Within HSE06 on r2SCAN geometries, an O atom (bonded to 2 In and 2 Zn; 3.88 Å from the defect) at interstitial H (charge +1; as a hydroxyl; nearest metals In at 2.6 Å, In at 2.6 Å, In at 2.8 Å, Ga at 3.3 Å and In at 3.3 Å) in amorphous InGaZnO4 (a-InGaZnO4) (remark: such values missed their lab check; a learned potential made the glass; the sign means little, as η is near 1) is found to have a ¹⁷O QCC (C_Q) of 3.85 MHz.